Computed values

compound	system	theory	remark	transition level above valence band of monoclinic HfO2 (+3/+2) [eV]
an O vacancy with added H near the interface of monoclinic HfO2(001) on amorphous SiO2	0.2 Å into the monoclinic HfO2 from interface 1	TASK	one site in one model; a metastable level in HSE06; the passivant doesn't stay bonded at the defect; includes a wider rearrangement of the stack; its depth differs with its charge; the same calculation in HSE06 missed its lab check	4.38